Computed values

Formula & Symmetry & Method & Atomic volume [Å^3/atom] \\
\hline
Al$_8$Co$_4$Ir$_3$Rh & P4/mmm & BEEF-vdW & 13 \\
Ag$_4$B$_4$SSe$_6$Te & P1 & r2SCAN meta-GGA & 19 \\